Calculated properties

FeCoRhGa (space group F-43m)
functional: r²SCAN
Fe 3d PDOS at EF (states/eV/Fe atom): 0.052
Co 3d PDOS at EF (states/eV/Co atom): 0.12
Rh 4d PDOS at EF (states/eV/Rh atom): 0.23
Ga 4s PDOS at EF (states/eV/Ga atom): 0.027
Ga 4p PDOS at EF (states/eV/Ga atom): 0.21

PrCoSb2 (space group P4/nmm)
functional: r²SCAN
Pr 5d PDOS at EF (states/eV/Pr atom): 0.33
Co 3d PDOS at EF (states/eV/Co atom): 0.58
Sb 5s PDOS at EF (states/eV/Sb atom): 0.028
Sb 5p PDOS at EF (states/eV/Sb atom): 0.25

ZrNb14W (space group Cmmm)
functional: r²SCAN
Zr 4d PDOS at EF (states/eV/Zr atom): 1.37
Nb 4d PDOS at EF (states/eV/Nb atom): 1.18
W 5d PDOS at EF (states/eV/W atom): 0.71

La4AuIn3 (space group P4/mmm)
functional: r²SCAN
La 5d PDOS at EF (states/eV/La atom): 1.06
La 4f PDOS at EF (states/eV/La atom): 0.11
Au 5d PDOS at EF (states/eV/Au atom): 0.14
In 5s PDOS at EF (states/eV/In atom): 0.039
In 5p PDOS at EF (states/eV/In atom): 0.40

Zn2PdCa2 (space group C2/c)
functional: r²SCAN
Ca 3d PDOS at EF (states/eV/Ca atom): 0.56
Pd 4d PDOS at EF (states/eV/Pd atom): 0.12
Zn 3d PDOS at EF (states/eV/Zn atom): 0.007

GaPt9Ti2 (space group P4/mmm)
functional: r²SCAN
Ti 3d PDOS at EF (states/eV/Ti atom): 0.12
Pt 5d PDOS at EF (states/eV/Pt atom): 0.42
Ga 4s PDOS at EF (states/eV/Ga atom): 0.013
Ga 4p PDOS at EF (states/eV/Ga atom): 0.075

Zn3Cr2Ti4C3 (space group C2/c)
functional: r²SCAN
Ti 3d PDOS at EF (states/eV/Ti atom): 0.55
Cr 3d PDOS at EF (states/eV/Cr atom): 0.83
Zn 3d PDOS at EF (states/eV/Zn atom): 0.012
C 2p PDOS at EF (states/eV/C atom): 0.074

PaRu3 (space group Pm-3m)
functional: r²SCAN
Pa 6d PDOS at EF (states/eV/Pa atom): 0.43
Pa 5f PDOS at EF (states/eV/Pa atom): 0.42
Ru 4d PDOS at EF (states/eV/Ru atom): 0.89

In2MgSc (space group Cmcm)
functional: r²SCAN
Sc 3d PDOS at EF (states/eV/Sc atom): 0.70
In 5s PDOS at EF (states/eV/In atom): 0.032
In 5p PDOS at EF (states/eV/In atom): 0.22

PbYb (space group P4/mmm)
functional: r²SCAN
Yb 5d PDOS at EF (states/eV/Yb atom): 0.28
Yb 4f PDOS at EF (states/eV/Yb atom): 0.55
Pb 6s PDOS at EF (states/eV/Pb atom): 0.058
Pb 6p PDOS at EF (states/eV/Pb atom): 0.36

Zn3NiSr2 (space group Pmm2)
functional: r²SCAN
Sr 4d PDOS at EF (states/eV/Sr atom): 0.63
Ni 3d PDOS at EF (states/eV/Ni atom): 0.44
Zn 3d PDOS at EF (states/eV/Zn atom): 0.007

Rh5CuAl4 (space group P4/mmm)
functional: r²SCAN
Rh 4d PDOS at EF (states/eV/Rh atom): 0.38
Cu 3d PDOS at EF (states/eV/Cu atom): 0.33
Al 3p PDOS at EF (states/eV/Al atom): 0.091

Sc3MgRh2 (space group P4/mmm)
functional: r²SCAN
Sc 3d PDOS at EF (states/eV/Sc atom): 0.48
Rh 4d PDOS at EF (states/eV/Rh atom): 0.41

GaRu4Mn2Ge (space group R-3m)
functional: r²SCAN
Mn 3d PDOS at EF (states/eV/Mn atom): 0.55
Ru 4d PDOS at EF (states/eV/Ru atom): 0.73
Ga 4s PDOS at EF (states/eV/Ga atom): 0.012
Ga 4p PDOS at EF (states/eV/Ga atom): 0.068
Ge 4s PDOS at EF (states/eV/Ge atom): 0.010
Ge 4p PDOS at EF (states/eV/Ge atom): 0.061

Ga9AgSc2 (space group P4/mmm)
functional: r²SCAN
Sc 3d PDOS at EF (states/eV/Sc atom): 0.45
Ag 4d PDOS at EF (states/eV/Ag atom): 0.098
Ga 4s PDOS at EF (states/eV/Ga atom): 0.12
Ga 4p PDOS at EF (states/eV/Ga atom): 0.22

Hf3O (space group R32)
functional: r²SCAN
Hf 5d PDOS at EF (states/eV/Hf atom): 0.36
O 2p PDOS at EF (states/eV/O atom): 0.022

Sr3Na5 (space group P4/mmm)
functional: r²SCAN
Sr 4d PDOS at EF (states/eV/Sr atom): 1.02

Al4PtBa (space group Pmma)
functional: r²SCAN
Ba 5d PDOS at EF (states/eV/Ba atom): 0.28
Pt 5d PDOS at EF (states/eV/Pt atom): 0.11
Al 3p PDOS at EF (states/eV/Al atom): 0.16

BiCrIrO6 (space group P42nm)
functional: r2SCAN+U
Bi 6s PDOS at EF (states/eV/Bi atom): 0.056
Bi 6p PDOS at EF (states/eV/Bi atom): 0.006
Cr 3d PDOS at EF (states/eV/Cr atom): 0.043
Ir 5d PDOS at EF (states/eV/Ir atom): 0.28
O 2p PDOS at EF (states/eV/O atom): 0.056

Ga2Cu5Pd (space group Pbam)
functional: r²SCAN
Pd 4d PDOS at EF (states/eV/Pd atom): 0.27
Cu 3d PDOS at EF (states/eV/Cu atom): 0.11
Ga 4s PDOS at EF (states/eV/Ga atom): 0.069
Ga 4p PDOS at EF (states/eV/Ga atom): 0.53

Al3PtSr (space group Pnma)
functional: r²SCAN
Sr 4d PDOS at EF (states/eV/Sr atom): 0.37
Pt 5d PDOS at EF (states/eV/Pt atom): 0.15
Al 3p PDOS at EF (states/eV/Al atom): 0.29

AlCo3Si5 (space group C2/c)
functional: r²SCAN
Co 3d PDOS at EF (states/eV/Co atom): 0.58
Al 3p PDOS at EF (states/eV/Al atom): 0.30
Si 3p PDOS at EF (states/eV/Si atom): 0.28

Ga2Au6Sb (space group C2/m)
functional: r²SCAN
Au 5d PDOS at EF (states/eV/Au atom): 0.093
Ga 4s PDOS at EF (states/eV/Ga atom): 0.16
Ga 4p PDOS at EF (states/eV/Ga atom): 0.23
Sb 5s PDOS at EF (states/eV/Sb atom): 0.058
Sb 5p PDOS at EF (states/eV/Sb atom): 0.52

In2Ca3Ge4 (space group C2/m)
functional: r²SCAN
Ca 3d PDOS at EF (states/eV/Ca atom): 0.079
In 5s PDOS at EF (states/eV/In atom): 0.046
In 5p PDOS at EF (states/eV/In atom): 0.049
Ge 4s PDOS at EF (states/eV/Ge atom): 0.018
Ge 4p PDOS at EF (states/eV/Ge atom): 0.11

Mn2Ga (space group Pnma)
functional: r²SCAN
Mn 3d PDOS at EF (states/eV/Mn atom): 0.62
Ga 4s PDOS at EF (states/eV/Ga atom): 0.041
Ga 4p PDOS at EF (states/eV/Ga atom): 0.28

ordered Ba0.5Sr0.5RhSi (space group P4mm)
functional: r2SCAN+rVV10
Ba 5d PDOS at EF (states/eV/Ba atom): 0.73
Sr 4d PDOS at EF (states/eV/Sr atom): 0.58
Rh 4d PDOS at EF (states/eV/Rh atom): 0.22
Si 3p PDOS at EF (states/eV/Si atom): 0.25

Mg6IrIn2 (space group Immm)
functional: r²SCAN
Ir 5d PDOS at EF (states/eV/Ir atom): 0.45
In 5s PDOS at EF (states/eV/In atom): 0.035
In 5p PDOS at EF (states/eV/In atom): 0.76

Pd15Mn4Mg (space group P4/mmm)
functional: r²SCAN
Mn 3d PDOS at EF (states/eV/Mn atom): 0.20
Pd 4d PDOS at EF (states/eV/Pd atom): 0.87

SrSb3Se6 (space group P21/m)
functional: r2SCAN+rVV10
Sr 4d PDOS at EF (states/eV/Sr atom): 0.084
Sb 5s PDOS at EF (states/eV/Sb atom): 0.17
Sb 5p PDOS at EF (states/eV/Sb atom): 0.063
Se 4p PDOS at EF (states/eV/Se atom): 0.36

Ti2WGe2 (space group P4/mbm)
functional: r²SCAN
Ti 3d PDOS at EF (states/eV/Ti atom): 0.45
W 5d PDOS at EF (states/eV/W atom): 0.46
Ge 4s PDOS at EF (states/eV/Ge atom): 0.004
Ge 4p PDOS at EF (states/eV/Ge atom): 0.064

Ru5Ta2SiB2 (space group P4/mbm)
functional: r²SCAN
Ta 5d PDOS at EF (states/eV/Ta atom): 0.48
Ru 4d PDOS at EF (states/eV/Ru atom): 0.29
Si 3p PDOS at EF (states/eV/Si atom): 0.058
B 2p PDOS at EF (states/eV/B atom): 0.083

Sn2ZnAu (space group R3m)
functional: r²SCAN
Au 5d PDOS at EF (states/eV/Au atom): 0.082
Zn 3d PDOS at EF (states/eV/Zn atom): 0.010
Sn 5s PDOS at EF (states/eV/Sn atom): 0.068
Sn 5p PDOS at EF (states/eV/Sn atom): 0.54